Formula; Space group; Case; Theory; Remark; Result
CuAt; F4̄3m, no. 216; -; DFT-HSE06; -; computed lowest direct bandgap 1.35 eV
ThZr₂B₆; P6/mmm, no. 191; -; DFT-r2SCAN; -; "electrical resistivity due to phonon scattering at 300 K in the direction of highest conductivity, calculated with r²SCAN 8.11 μΩ cm; resistivity anisotropy ρ_max/ρ_min (r2SCAN) 1.01; phonon-limited resistivity at 77 K from the Ziman formula (r2SCAN) 0.64 μΩ cm; r2SCAN relative temperature coefficient of the electron-phonon resistivity, d(ln ρ)/dT, at 300 K 0.487 % per K; electron mean free time in the Drude model at 300 K 48.5 fs; Drude plasma frequency calculated with r2SCAN 3.52 eV"
TaNbS₄; P2/m, no. 10; -; optB86b-vdW; -; "crystallographic density Dx 5.81 g/cc; E_compound − E_competing phases 24 meV/atom; D(EF) 0.54 per eV per atom"
β-NiS; -; -; DFT-r2SCAN; -; "rms electron velocity at the Fermi level 3.52 10⁵ m/s; middle plasma frequency divided by the lowest 1.0"
BaTiO₂F₂; Cc, no. 9; -; DFT-r2SCAN; -; net magnetic moment μ 0.00 μ_B/atom
YBiTe4; P4/nmm; -; r2SCAN+rVV10; -; computed Eg 0.00 eV
MgTi2Ir2Sn2; I-42d; -; an independent-particle absorption spectrum (r2SCAN, shifted to HSE06's gap); by direct transitions alone, 0.15 eV above the indirect gap; absorption onset (α = 1 μm⁻¹) 1.71 eV
Li2SrNF; Cmcm; -; r2SCAN+rVV10; -; net magnetic moment μ 0.00 μ_B/atom
Ba₂OTe; P4/nmm, no. 129; -; r2SCAN+rVV10; -; net magnetic moment μ 0.00 μ_B/atom
LaPd₂P₂; I4/mmm, no. 139; element: Pd; r2SCAN, initial state alone; -; "mean initial-state Pd 3d5/2 core-level binding energy 335.85 eV; range of initial-state Pd 3d5/2 binding energies across sites 0.00 eV"
Tb₂Mg₃Si₃O₁₂; Iba2, no. 45; -; DFT-r2SCAN; without LO-TO splitting; highest phonon wavenumber at q = 0 (without LO–TO splitting) 1021 1/cm
BaCa₂Bi₂; Cmc2₁, no. 36; -; r2SCAN+rVV10; -; net magnetic moment μ 0.00 μ_B/atom